Simulation summary

crystal, case, theory, remark, "H–As bond length at the defect (64-site supercell, single k-point) [Å]", "Be–H bond length at the defect (64-site supercell, single k-point) [Å]", total spin magnetic moment [Bohr magnetons]
CuAu-I ordered In0.5Ga0.5As, "hydrogen interstitial next to beryllium at the gallium position, In and Ga in alternate (001) planes (the real alloy is mostly random), charge 0, Cs symmetry", r²SCAN, the cell may be too small, 1.529, 1.912, 0